[PET-OMat-S (machine-learned potential)] PbCdSe2 in P63mc (remark: without LO-TO splitting): maximum zone-center phonon frequency (no LO-TO splitting) = 202 1/cm
[r2SCAN meta-GGA] tetragonal Ga4GeSb2Te in I-42m, Ga-site Cd, 1 in 16: unit-cell parameter a = 6.054 Å, c lattice constant = 12.21 Å, average distance from the dopant site to its 4 nearest neighbors = 2.740 Å, relative change in volume per atom = 0.922 %
[rev-vdW-DF2] monoclinic ordered Sn0.5Ge0.5Se0.625Te0.375 in Pm, sheet, 1 layer (remark: doubtful): CBM depth below vacuum = 3.9 eV
[r2SCAN meta-GGA] monoclinic Zn2Y4Ge2AsN7 in Pm, far pair: calculated largest spacing between adjacent energy levels near the Fermi level = 1.544 eV, calculated energy separation between the highest filled and lowest empty states = 1.544 eV
[r²SCAN+SOC] hexagonal zirconium molybdenum nitride (ZrMoN2) in P-6m2, N-site P (next to 3 Mo and 2 Zr), 1 in 16: density of states within about 0.4 eV of the Fermi energy = 0.415 states/eV per atom
[HSE06 hybrid DFT] hexagonal strontium rhodium arsenide (SrRh6As4) in P-6m2, As-site Bi (9-fold site), 1 in 12: density of states within about 0.4 eV of the Fermi energy = 0.357 states/eV per atom
[GGA-PBEsol] SrHfPt in P4/nmm, (100) surface, 4.7 Å film: density of states within about 0.2 eV of the Fermi energy = 0.899 states/eV per atom
[AM05] tetragonal AuAgIn intermetallic in I4mm, neutral Ag antisite on the Au site, 27-atom cell: density of states within about 0.4 eV of the Fermi energy = 0.327 states/eV per atom
[HSE03] tetragonal ZrRhAl5 intermetallic in P4/mmm, neutral Rh vacancy defect, 28-atom cell: density of states within about 0.4 eV of the Fermi energy = 0.286 states/eV per atom
[HSE06 hybrid DFT] PtNi3CuAl3 in P4mm: density of states within about 0.4 eV of the Fermi energy = 0.279 states/eV per atom
[MACE-MPA-0 (machine-learned potential)] barite (barium sulfate), (1 0 0) surface plane, 13.3 Å film: surface energy σ = 0.6 J m⁻²
[TASK] strontium calcium iodide (Sr2CaI6), I-site Te (next to 2 Ca and 1 Sr) in a sheet, 1 in 18: total magnetization of the cell = 1 Bohr magnetons, maximum atom-resolved spin moment = 0.458 Bohr magnetons
[SCAN] orthorhombic Na3Ba2CaSb2Bi in Amm2 (remark: doubtful: it includes the strain energy of another functional's geometry): ΔE_mix vs. P-62m Na3Ba3Sb2Bi and P-62m Na3Ca3Sb2Bi = 4.382 meV/atom
[PET-OMat-S (machine-learned potential)] Ruddlesden-Popper barium orthostannate in I4/mmm, Ba-site Sr, 1 in 10: energy of substitution = 0.0 eV
[vdW-DF-cx] triclinic K2SeSO8 in P1: ΔE_mix vs. P-1 KSO4 and P-1 KSeO4 = 4.150 meV/atom
[r²SCAN-L] TiB in Pnma: density of states within about 0.4 eV of the Fermi energy = 0.526 states/eV per atom